Computed values

When the elementary step cyclo[C(CH₂CH₃)CH(O)CHCHCH]* + O* -> cyclo[C(CHCH₃)CH(O)CHCHCH]* + OH* on the Rh(100) surface is calculated with harmonic transition-state theory on RPBE//rev-vdW-DF2, the log10 k_fwd (s⁻¹ per site, unit coverages) at 200 °C is 4.4, the log10 k_fwd (s⁻¹ per site, unit coverages) at 300 °C is 5.8, the log10 k_fwd (s⁻¹ per site, unit coverages) at 400 °C is 6.8 and the log10(k_rev/s⁻¹) at 300 °C, per site at unit coverages is 4.1.

When bond cleavage in AlH(CH₃)₂* yielding AlH(CH₃)* and CH₃* on the Al-terminated θ-CuAl₂(001) facet with a pre-existing I adlayer of 6.8 atoms per nm² (in-plane cell area 1.46 nm²) is calculated with harmonic transition-state theory on rev-vdW-DF2 (remark: this method missed its lab check on clean surfaces' barriers; the surface itself rearranges; an adsorbed state may be short-lived), the log10(k1/s⁻¹), forward step, T = 200 °C is 1.9, the log10(k1/s⁻¹), forward step, T = 300 °C is 3.7 and the log10(k1/s⁻¹), forward step, T = 400 °C is 4.9.